Relaxed structures from a DFT study of Ga on As's site near the interface of Al2O3 on In0.5Ga0.5As(110)

They can include metastable forms and reference structures, such as a clean host or a free molecule. Learned potentials proposed many of the starting structures, and made any amorphous part.

A periodic cell (Al120As107Ga61H8In48O180, charge +2), relaxed in HSE06:
524
Lattice="11.849 12.4576 0 -11.849 12.4576 0 0.4713 -0.3127 30.4117" pbc="T T T"
As 1.663 16.604 0.147
As 1.66 4.148 0.17
As 1.641 8.246 0.188
As -4.486 8.264 0.181
As 7.359 8.265 0.182
As 1.639 20.698 0.189
As -10.199 12.457 0.309
As 1.644 12.458 0.31
As -4.035 16.598 0.427
As 7.82 16.597 0.427
Ga 3.108 6.208 0.492
Ga 3.111 18.661 0.486
Ga -2.772 14.366 0.643
Ga 9.081 14.366 0.641
Ga -2.946 6.455 0.656
Ga -2.9 10.026 0.722
Ga 8.95 10.023 0.725
Ga -2.95 18.913 0.657
Ga -9.108 10.308 0.82
Ga 2.739 10.316 0.824
As -4.092 12.283 0.833
As 7.763 12.282 0.834
Ga -9.076 14.572 0.883
Ga 2.775 14.574 0.87
H -3.266 12.298 2.105
H 8.591 12.296 2.106
In 0.235 4.145 2.372
In 0.285 8.237 2.429
In 0.239 16.602 2.352
In 0.287 20.683 2.433
In -5.775 8.222 2.466
In 6.072 8.227 2.468
In -11.667 12.371 2.483
In 0.181 12.378 2.488
In -5.72 16.635 2.495
In 6.132 16.634 2.494
As -1.34 2.043 2.624
As -1.393 6.214 2.554
As 4.456 6.181 2.583
As -7.424 10.269 2.607
As -1.384 10.259 2.635
As 4.427 10.276 2.606
As -1.345 14.505 2.623
As -7.371 14.587 2.64
As 4.482 14.587 2.626
As 4.458 18.635 2.582
As -1.398 18.666 2.552
As -1.379 22.709 2.634
In -5.992 12.408 2.692
In 5.864 12.412 2.691
As 1.719 4.131 4.597
Ga -2.797 6.197 4.62
As 1.754 8.239 4.608
As -4.198 8.254 4.583
As 7.651 8.254 4.58
Ga -2.84 10.329 4.646
Ga 9.017 10.323 4.646
As -10.106 12.405 4.613
As 1.74 12.415 4.617
Ga -2.83 14.487 4.639
Ga 9.023 14.489 4.634
As -4.173 16.575 4.613
As 1.707 16.585 4.574
As 7.683 16.575 4.615
Ga -2.795 18.653 4.627
As 1.753 20.681 4.614
Ga 3.143 6.175 4.654
Ga -8.765 10.309 4.684
Ga 3.087 10.327 4.683
As -4.235 12.415 4.664
As 7.627 12.414 4.663
Ga -8.768 14.513 4.704
Ga 3.083 14.523 4.688
Ga 3.143 18.615 4.654
In 0.126 8.276 6.647
As -1.448 2.025 6.715
In 0.128 4.112 6.672
As -1.452 6.192 6.713
As 4.488 6.177 6.719
In -5.782 8.247 6.669
In 6.08 8.255 6.676
As -7.364 10.333 6.715
As 4.494 10.339 6.712
As -1.462 10.356 6.699
In -11.703 12.408 6.677
In 0.14 12.429 6.685
As -1.469 14.49 6.715
In -5.764 16.564 6.701
In 0.131 16.563 6.664
In 6.085 16.562 6.699
As -1.463 18.636 6.716
As 4.484 18.627 6.727
In 0.133 20.705 6.662
As -1.451 22.795 6.698
In -5.788 12.423 6.767
In 6.07 12.43 6.76
As -7.386 14.502 6.77
As 4.47 14.501 6.752
As 1.72 8.284 8.732
Ga 3.102 10.355 8.746
As 1.774 4.112 8.809
Ga -2.849 6.201 8.757
Ga 3.11 6.235 8.758
As -4.193 8.275 8.762
As 7.676 8.258 8.759
Ga -8.746 10.306 8.757
Ga 9.041 10.336 8.761
Ga -2.828 10.356 8.76
As -10.118 12.39 8.768
As -4.2 12.43 8.837
As 1.726 12.423 8.772
As 7.673 12.415 8.831
Ga -8.741 14.444 8.849
Ga -2.819 14.493 8.801
Ga 3.087 14.504 8.815
Ga 9.031 14.484 8.777
As -4.199 16.561 8.801
As 1.707 16.564 8.771
As 7.672 16.56 8.803
Ga -2.817 18.634 8.798
Ga 3.087 18.628 8.765
As 1.719 20.706 8.75
In -0.102 4.153 10.585
As 4.483 6.194 10.8
In -5.78 8.233 10.84
In 0.147 8.338 10.811
In 6.088 8.272 10.834
As -7.35 10.322 10.791
As 4.501 10.347 10.777
As -1.483 10.374 10.826
As 4.475 18.626 10.812
In 0.15 20.705 10.845
As -1.465 22.782 10.832
In 0.172 -0.09 10.857
As -1.456 1.984 10.917
As -1.496 6.279 10.891
In -5.795 12.419 10.92
In 0.147 12.437 10.859
In 6.054 12.446 10.889
As -1.466 14.498 10.883
As 4.448 14.496 10.903
In -5.79 16.549 10.884
In 0.149 16.554 10.88
In 6.058 16.553 10.872
As -1.45 18.63 10.878
As -7.422 14.488 10.955
Ga 3.049 6.4 12.787
Ga -2.914 10.351 12.843
Ga 3.196 10.424 12.847
Ga 8.936 10.351 12.837
As 7.633 8.228 12.938
As 1.729 8.422 12.884
Ga -8.647 10.225 12.867
As -10.092 12.23 12.941
As 1.757 12.423 12.933
Ga -2.827 18.623 12.944
Ga 3.135 18.599 12.874
As 1.769 20.664 12.899
Ga 2.16 4.07 12.964
Ga -2.884 6.171 12.961
As -4.237 8.238 12.956
As -4.243 12.439 13.016
As 7.594 12.438 12.998
Ga -2.844 14.481 12.957
Ga 3.129 14.487 13.02
Ga 8.954 14.494 12.96
As 1.766 16.55 12.953
As -4.221 16.564 12.976
As 7.6 16.568 13.006
Ga -8.739 14.247 13.111
As 4.37 6.144 14.893
As -1.575 10.305 14.863
As -7.246 10.37 14.886
As 4.598 10.388 14.866
In 11.893 12.257 14.905
In 0.016 12.356 14.885
In 0.11 20.744 14.924
As -1.577 22.708 14.854
As -1.392 1.95 14.955
As -1.42 6.229 14.981
In 6.024 8.21 15.013
In 0.123 8.372 14.95
As -1.389 14.508 14.971
In 0.202 16.553 15.043
As -1.416 18.613 14.994
As 4.398 18.604 14.993
In -5.832 8.193 15.056
In -5.82 16.53 15.065
In 6.025 16.535 15.144
As -7.32 14.406 15.171
As 4.467 14.461 15.163
In -0.024 4.073 15.26
In -5.555 12.401 15.324
In 6.235 12.457 15.285
Ga 2.663 6.467 16.654
Ga -8.816 10.267 16.737
Ga 3.045 10.321 16.733
Ga 2.617 18.894 16.702
Ga 8.928 10.244 16.918
Ga -2.905 10.265 16.942
As -10.188 12.356 16.923
As 1.636 12.366 16.921
Ga -2.837 6.032 17.044
Ga -8.981 14.456 17.014
Ga 2.813 14.49 17.039
As -3.954 16.309 16.953
As 7.96 16.277 16.982
Ga -2.833 18.484 17.011
As 1.415 8.479 17.14
As 1.371 20.926 17.133
As -4.267 8.078 17.181
As 7.561 8.062 17.167
As 1.579 4.249 17.271
Ga -2.277 14.247 17.28
As 1.489 16.703 17.329
As 7.838 12.437 17.394
Ga 9.664 14.203 17.384
As -4.015 12.435 17.462
H -7.873 10.37 18.006
H 4.012 10.422 17.984
H -4.766 16.448 18.221
O 3.602 6.617 18.318
O -1.513 9.965 18.3
H 7.174 16.437 18.267
O 3.582 19.089 18.34
O -1.526 22.459 18.289
O -0.966 2.851 18.481
O -1.076 15.255 18.453
O -1.895 17.989 18.845
O -1.884 5.548 18.881
O -8.448 13.91 18.9
O 3.392 13.904 18.908
O -1.372 12.915 19.045
O 10.489 12.975 19.004
O -6.857 16.508 19.15
Al -0.54 16.868 19.084
Al -0.512 4.47 19.176
Al -0.869 11.321 19.224
Al 10.967 11.356 19.213
O 4.978 16.515 19.15
Al -9.747 12.594 19.299
Al 2.095 12.583 19.298
Al 3.82 5.281 19.415
Al 3.791 17.738 19.42
Al 3.859 7.841 19.564
Al -4.821 8.44 19.638
Al 7.035 8.438 19.621
O -6.69 9.02 19.59
O 5.159 9.02 19.574
Al 3.852 20.303 19.583
Al -2.121 9.092 19.738
O -3.809 9.866 19.69
O 8.042 9.87 19.687
O 0.792 11.157 19.731
Al -2.114 21.563 19.723
O 0.778 23.649 19.73
O -3.105 7.654 19.886
O -3.088 20.115 19.858
Al -0.662 1.834 19.991
Al -0.693 14.258 19.962
Al -7.824 15.136 20.001
Al 4.011 15.135 20.006
O -5.593 11.557 20.08
O 6.26 11.57 20.06
O 2.772 4.089 20.213
O -8.662 11.27 20.244
O 3.193 11.253 20.241
O 2.77 16.538 20.238
O 1.114 1.361 20.286
Al -2.873 6.024 20.277
O 2.28 8.335 20.33
Al -7.004 10.605 20.348
Al 4.854 10.606 20.331
O 1.098 13.804 20.276
Al -2.855 18.483 20.251
O 2.282 20.825 20.338
O 0.678 5.66 20.383
O -5.915 14.744 20.43
O 5.926 14.749 20.428
Al -5.604 16.46 20.418
Al 6.224 16.466 20.42
O 0.707 18.163 20.419
O -4.517 5.374 20.546
O 4.527 6.504 20.517
Al 1.881 10.081 20.535
O -4.504 17.834 20.535
O 4.51 18.959 20.532
Al 1.866 22.563 20.531
O -0.575 8.514 20.667
O -0.919 16.054 20.73
O -0.57 21.006 20.66
O -0.94 3.594 20.772
O -1.783 10.715 20.772
O 10.062 10.752 20.758
Al -3.766 11.184 20.779
Al 8.079 11.188 20.776
Al -5.544 13.119 20.782
Al 6.301 13.126 20.78
Al 0.769 7.367 20.887
Al 0.777 19.852 20.902
O -3.815 12.966 21.124
O 8.035 12.973 21.111
O -5.166 7.939 21.405
O 6.696 7.94 21.39
Al 1.663 4.599 21.496
Al 1.648 17.072 21.498
Al 5.934 6.317 21.609
Al 5.917 18.774 21.62
O -1.191 13.644 21.692
O 10.659 13.629 21.683
O -8.307 14.611 21.681
O 3.534 14.594 21.685
Al 1.858 1.777 21.818
Al 1.842 14.239 21.803
O -2.04 5.919 21.887
O -6.411 16.959 21.919
O 5.425 16.959 21.926
O -2.027 18.383 21.867
Al -0.669 9.93 21.981
Al -0.68 22.403 21.975
O -6.888 10.177 22.116
O 4.973 10.174 22.099
O -6.637 12.858 22.082
O 5.216 12.853 22.082
O 1.187 9.935 22.151
Al -2.846 13.855 22.24
Al 9.003 13.85 22.238
Al -1.644 16.648 22.24
O 1.178 22.417 22.151
Al -1.669 4.188 22.275
O -4.104 10.471 22.406
O 7.747 10.476 22.4
O 1.132 3.197 22.523
O 1.124 15.656 22.522
Al -5.41 9.247 22.563
Al 6.447 9.245 22.551
O -3.114 15.589 22.608
O 8.725 15.578 22.622
O 2.623 5.432 22.705
O 0.561 7.035 22.689
O 2.607 17.892 22.726
O 0.559 19.539 22.711
Al -1.223 7.135 23.011
O -10.445 12.951 22.971
O 1.402 12.956 22.969
Al -7.038 14.418 23.008
Al 4.801 14.412 23.011
Al -1.228 19.601 23.006
Al -0.395 12.87 23.063
Al 11.457 12.868 23.064
O 5.186 6.587 23.172
O -1.419 8.862 23.189
Al 4.741 11.587 23.242
O 5.179 19.041 23.186
O -1.438 21.33 23.176
Al 4.32 5.021 23.344
O -0.812 11.227 23.294
O 11.027 11.232 23.295
Al -7.107 11.596 23.25
Al 4.302 17.479 23.349
O -0.727 4.372 23.735
Al 1.957 9.652 23.722
O -2.912 12.881 23.716
O 8.931 12.88 23.715
O -0.728 16.84 23.721
Al 1.949 22.118 23.719
O 2.875 8.164 23.823
O 2.876 20.637 23.833
Al 1.958 6.602 23.912
O -5.41 14.41 23.888
O 6.427 14.4 23.896
Al 1.95 19.075 23.921
Al -3.903 11.378 23.961
Al 7.941 11.377 23.962
O -7.584 15.865 24.047
O -8.664 10.899 24.141
O 3.206 10.87 24.137
Al -4.265 15.743 24.115
Al 7.57 15.73 24.127
O 4.262 15.864 24.052
O -5.73 8.723 24.19
O 6.124 8.721 24.179
O -5.603 11.679 24.188
O 6.24 11.668 24.187
O -7.772 13.186 24.168
O 4.069 13.173 24.166
Al 0.456 2.982 24.309
Al 0.453 15.448 24.301
O -0.684 1.552 24.365
Al 4.513 7.642 24.399
O -0.679 14.011 24.369
Al 4.509 20.1 24.412
Al -9.514 13.008 24.498
Al 2.327 13.029 24.496
O -1.731 6.696 24.628
Al -1.136 10.03 24.601
O -1.736 19.163 24.623
Al -1.144 22.487 24.598
O -4.935 17.196 24.654
O 6.917 17.192 24.66
O 3.585 6.013 24.902
O 0.689 9.675 24.913
O 3.576 18.479 24.915
O 0.681 22.136 24.912
O 2.051 2.228 24.96
O -2.986 10.266 24.956
O 8.857 10.263 24.955
O 2.05 14.698 24.966
Al -2.353 13.729 25.23
Al 9.489 13.723 25.232
Al -0.622 5.325 25.272
Al -5.859 13.109 25.28
Al 5.972 13.091 25.287
Al -0.627 17.789 25.264
O 0.898 6.386 25.385
O -3.041 15.364 25.351
O 8.803 15.357 25.356
O 0.891 18.853 25.391
Al -8.164 15.236 25.581
Al 3.683 15.246 25.589
O 0.234 3.83 25.864
Al -5.308 8.49 25.906
Al 6.541 8.494 25.896
O 0.228 16.295 25.858
Al -8.536 11.028 25.985
Al 3.318 11.03 25.972
O 2.042 12.252 26.04
O -4.138 12.91 25.954
O 7.704 12.902 25.955
O -4.333 6.996 26.073
O -7.041 8.161 26.13
O 4.808 8.166 26.116
O -9.808 12.253 26.051
O -4.336 19.457 26.068
Al -2.585 7.019 26.158
Al -2.588 19.481 26.154
O -6.924 11.463 26.301
O 4.927 11.478 26.302
O -6.842 14.252 26.34
O 5 14.253 26.343
Al -5.01 17.756 26.284
Al 6.839 17.754 26.288
O -1.081 10.309 26.374
O -1.087 22.771 26.372
Al 3.77 5.605 26.637
Al 3.767 18.067 26.647
O 2.984 3.98 26.737
O 2.98 16.444 26.744
O -1.659 5.638 26.763
O 2.516 9.71 26.819
Al 0.649 9.943 26.769
Al -2.872 10.088 26.782
Al 8.973 10.091 26.781
O -1.666 18.097 26.757
O 2.509 22.164 26.823
Al 0.643 22.401 26.769
O -4.72 9.806 26.916
O 7.125 9.809 26.911
O -1.774 13.863 26.878
O 10.077 13.86 26.877
O 5.36 5.431 27.067
Al 1.173 6.811 27.135
O 5.359 17.883 27.07
Al 1.169 19.272 27.139
Al -2.879 15.497 27.154
Al 8.971 15.495 27.157
Al 1.316 3.661 27.256
O -2.405 8.36 27.28
Al 1.309 16.123 27.252
O -2.41 20.821 27.279
O 2.889 6.958 27.424
O 2.885 19.418 27.436
Al 3.728 8.561 27.506
O 7.717 16.75 27.486
O -4.134 16.751 27.481
Al 3.724 21.02 27.516
O 0.297 8.269 27.579
O 0.29 20.73 27.581
Al -6.098 10.725 27.682
Al 5.751 10.727 27.681
Al -3.934 12.788 27.719
Al 7.911 12.786 27.72
O 0.94 1.971 27.828
Al -10.097 12.769 27.834
Al 1.751 12.773 27.822
O 0.935 14.429 27.82
O 0.737 5.263 27.947
O 0.729 17.724 27.946
O -2.782 11.456 27.973
O 0.493 11.453 27.959
O 9.064 11.456 27.975
O 0.489 23.91 27.963
Al -6.893 13.655 28.084
Al 4.952 13.656 28.086
Al -0.77 1.846 28.235
O -8.458 12.991 28.244
O 3.386 12.995 28.244
Al -0.773 14.306 28.236
O -1.454 3.495 28.31
Al -0.998 5.197 28.347
O -5.57 12.323 28.291
O 6.276 12.323 28.296
O -3.818 14.435 28.27
O 8.032 14.433 28.271
O -1.457 15.955 28.309
Al -1.005 17.658 28.341
O -7.119 9.578 28.472
O 4.732 9.575 28.464
Al -1.19 8.245 28.613
Al -1.196 20.704 28.613
Al -1.133 11.474 28.774
Al 10.712 11.473 28.777
Al -4.908 15.762 28.852
Al 6.943 15.76 28.855
O -6.426 15.011 29.031
O 5.425 15.01 29.034
O -1.34 6.596 29.345
O -1.348 19.054 29.343
O -1.272 9.805 29.481
O -1.16 13.159 29.495
O 10.69 13.16 29.497
O -1.275 22.262 29.483
H 4.656 5.897 29.756
H 4.662 18.359 29.753
